Simulation summary

TaV3O8 (space group Amm2), +0.5% uniaxial strain along [010] by PBEsol => longest distance from V to its first shell of neighbours 2.027 Å, mean transverse strain -0.215 %
monoclinic Ti$_3$NiSi$_4$ (space group Pm, no. 6), -1% biaxial strain in the (001) plane by PET-MAD-S 1.6 (machine-learned potential) => energy relative to the unstrained cell 1.772 meV/atom, mean in-plane stress, positive in tension -2.034 GPa